DFT results

Sb4SeTe5 (C2/m), (010) surface, 8.5 Å film / WC / electron affinity (EA) 4.17 eV
Ru2CuAl (Pmn21), (100) surface, 6.5 Å film / PW91 (remark: doubtful: it includes the strain energy of another functional's geometry) / specific surface energy 1.50 J m⁻²
Ga3Al3AsP5 (P1) / DFT-PBE / lattice parameter along the a axis 5.546 Å / lattice parameter b 6.786 Å / unit cell dimension c 7.838 Å
LiI, (110) film, about 10 Å thick, with Ag for the outermost Li / HSE03 / calculated band gap 2.62 eV